Simulation summary

HSE06 on r2SCAN geometries gives an O atom (bonded to 1 In and 2 Ga; to 2 In and 2 Ga without the defect; 3.68 Å from the defect) at an O vacancy (charge 0; the missing O was bonded to 2 In and 1 Zn; nearest metals In at 1.6 Å, In at 1.9 Å, Zn at 3.4 Å, Zn at 3.4 Å and Zn at 3.5 Å) in amorphous InGaZnO4 of low density (5.53 g/cm³) (remark: such values missed their lab check; a learned potential made the glass) a quadrupole coupling C_Q of ¹⁷O of 2.94 MHz.